When Si5C (space group P3m1, no. 156) is calculated with HSEsol, the volume is 16.4 A^3/atom.
We ran DFT-PBEsol on NaMg2AlTe4 (space group I-42m) and found that its volume is 33.5 A^3/atom.
When TiInSeS (space group R3m, no. 160) is calculated with BEEF-vdW, the volume is 22.9 A^3/atom.
When B2 CoAl (space group Pm-3m) is calculated with HSEsol, the volume is 10.9 A^3/atom.
We ran rMS-RPBEl on ZnAgCu (space group P3m1, no. 156) and found that its volume is 14.4 A^3/atom.
When BaAg2GaGe (space group I4mm, no. 107) is calculated with MS0, the volume is 22.8 A^3/atom.
We ran DFT (r2SCAN) on In2Ga2NSb3 (space group P3m1, no. 156) and found that its volume is 26.7 A^3/atom.
When Si2SnGe (space group Cc, no. 9) (+1% uniaxial strain along [001]) is calculated with GFN1-xTB (tight binding), the volume is 24.7 A^3/atom.
We ran WC on Ba3LaO4 (space group C2/m, no. 12) (-4.5% biaxial strain in the (001) plane) and found that its volume is 18.4 A^3/atom.
We ran r2SCAN+rVV10 on IrSF (space group R3m) and found that its volume is 15.7 A^3/atom.
We ran DFT (r2SCAN) on Ga5PAs2Sb2 (space group Imm2, no. 44) and found that its volume is 24.5 A^3/atom.
When Cd4BeS4Se (space group R3m) is calculated with r2SCAN0+SOC, the volume is 23.6 A^3/atom.